Calculated properties

Ag$_2$SnGeSi$_2$P$_6$ (space group P1) by PET-OMAD-S (machine-learned potential) -> shear modulus (Hill average) 33.63 GPa, Young's modulus (Hill average) 88.62 GPa, highest zone-centre vibration of the computed cell 491.6 cm⁻¹, energy of mixing from AgGeSiP3 and AgSnSiP3 in the Cm structure 3.699 meV/atom, Poisson's ratio (Hill average) 0.317, longitudinal speed of sound in a polycrystal 5.378 km/s
Mn$_3$WFe$_2$B$_4$ (space group Amm2) by SevenNet-l3i5 (machine-learned potential) -> shear modulus (Hill average) 103.9 GPa, Young's modulus (Hill average) 274.5 GPa, highest zone-centre vibration of the computed cell 692.0 cm⁻¹, energy of mixing from Mn2FeB2 and W2FeB2 in the P4/mbm structure 10.10 meV/atom, Poisson's ratio (Hill average) 0.321, longitudinal speed of sound in a polycrystal 6.581 km/s